{"formula": "low-k organosilicate glass (SiCOH) with a 2:3 CH3:Si ratio (Si27C18O45H54 supercell)", "case": "reaction Si-O + H2O → Si-OH + H-O of one molecule with one Si-O bond, local environment of one bond selected as typical: 1.62 Å long, 3 O and 1 C on the attacked Si, 2 Si on the outgoing O, whose other bond lies at 150° to it, in the pre-reaction complex", "xc": "r2SCAN+rVV10", "remark": "the glass is a bond-switching model", "attacked-Si Bader charge [e]": 3.16, "Bader charge of the leaving oxygen [e]": -1.63, "Bader charge of the oxygen from the molecule [e]": -1.26, "AIM charge on the hydrogen atom being transferred [e]": 0.61}
{"formula": "the gas-phase oxidative addition Ni(PF3)3 + HCl → NiHCl(PF3)3", "xc": "transition-state theory with Eckart tunneling on PW6B95-D3(BJ)//ωB97X-D3(BJ)", "remark": "the same calculation in ωB97M-V missed its lab check on rates; may be far slower at low pressure", "common logarithm of the high-pressure limiting rate coefficient in cm³ molecule⁻¹ s⁻¹ at 100 °C": -16.0, "common logarithm of the high-pressure limiting rate coefficient in cm³ molecule⁻¹ s⁻¹ at 200 °C": -15.4, "common logarithm of the high-pressure limiting rate coefficient in cm³ molecule⁻¹ s⁻¹ at 300 °C": -15.1, "common logarithm of the high-pressure limiting rate coefficient in cm³ molecule⁻¹ s⁻¹ at 400 °C": -14.8}